Calculations on an arsenic substitutional on selenium (site 2 of 5) in trigonal ordered SnS₀.₇₅Se₁.₂₅ (space group P3m1) (1 in 15) with r2SCAN+D3(BJ) (remark: doubtful: the moment doesn't fit the electron count, so bands are partly filled on this k-mesh) yield a calculated largest gap near EF of 0.495 eV and a calculated energy of the lowest unoccupied state relative to the highest occupied state of 0.000 eV.
With PET-OMat-S (machine-learned potential), we obtain for a neutral Pd vacancy (11-fold site) in Pd5SnSe (space group P4/mmm) (28-atom cell, from the pure elements) a formation energy E_f of 0.52 eV.
With HSE06, we obtain for rhombohedral Cu₂RhBa (space group R3m) (remark: doubtful: the average over energy may be far from the value at the Fermi level itself, and can even change the other way) a near-Fermi-level density of states (DOS, window half-width ≈ 0.4 eV) of 0.399 states/eV per atom.
With N12, we obtain for monoclinic In₃Rh₂La₂(100) (space group C2/m) (14.1 Å film) a near-Fermi-level density of states (DOS, window half-width ≈ 0.2 eV) of 0.793 states/eV per atom.
Calculations on the (11-20) surface of BaYPt2P2 (space group P-3m1) (10.3 Å film) with r2SCAN yield a surface energy of 1.16 J/m2.
With PET-OMAD-S (machine-learned potential), we obtain for a neutral Sb-on-Te antisite (site 2 of 3) in La2SbTe3 (space group P4/nmm) (24-atom cell, from the pure elements) a formation energy E_f of 1.02 eV.
Calculations on monoclinic Lu₃YSi₄ (space group Cm) with r2SCAN yield an aggregate shear-wave velocity VS of 3.140 km/s and a Debye temperature from elastic constants of 378.4 K.
Calculations on the (112̄0) face of trigonal Ba₂NH (barium nitride hydride) (space group P3̄m1) (9.6 Å film) with LDA (remark: doubtful: it includes the strain energy of another functional's geometry) yield a surface energy of 0.78 J/m2.
Calculations on a (010)-oriented slab of ZnNi₂Sc₂ (about 8 Å thick (on the ordered crystal's own axes)) with PBEsol yield a unit-cell parameter a of 4.056 Å, a lattice constant b of 7.404 Å, an average distance from each atom to its closest neighbor of 2.407 Å and a separation of the outermost nuclei along the surface normal of 7.039 Å.
With r2SCAN+rVV10, we obtain for a chromium substitutional on silicon in orthorhombic barium metasilicate (1 in 8) a net magnetic moment of the simulation cell (spin only) of 2 Bohr magnetons and a largest single-site spin moment (m_max) of 1.575 Bohr magnetons.
With r2SCAN, we obtain for monoclinic ZnAg₂CaF₈ (space group C2/m) a unit-cell parameter a of 7.209 Å, a lattice constant b of 6.888 Å and a lattice parameter c of 6.944 Å.
Calculations on an indium substitutional on gallium in orthorhombic GaCdNO (space group Pca2₁) (1 in 8) with r2SCAN yield an energy of substitution of 1.35 eV.
With r2SCAN, we obtain for monoclinic CoIr₂(100) (space group C2/m) (4.7 Å film) a net magnetization of 0.96 μB per atom.
Calculations on hexagonal HfBaAs₂(112̄0) (space group P6₃/mmc) (8.0 Å film) with r2SCAN yield a calculated bandgap of 0.51 eV.
Calculations on tetragonal Nb₂HfSi₂(100) (space group P4/mbm) (3.4 Å film) with HSE06 yield a calculated bandgap of 0.00 eV.
With PET-MAD-S 1.6 (machine-learned potential), we obtain for tetragonal Cu₂Pd₅Ti (space group I4/mmm) a formation energy of -0.42 eV per atom.